DFT results

compound	space group	method	specific surface energy [J/m^2]	experimental value
(1 0 1) β-tin germanium surface	I4_1/amd	DFT-r2SCAN	0.5	Ge (Fd-3m): surface energy = 1.06 J/m² ({111} implied)